Computed values

r2SCAN gives Cu1 Ni2 Zn1 (space group C2/m) a mean distance d_avg of the 12 nearest atoms from the Ni site of 2.514 Å.
r2SCAN predicts that NiAl7 (space group C2/m) has a mean distance d_avg of the 12 nearest atoms from the Ni site of 2.740 Å.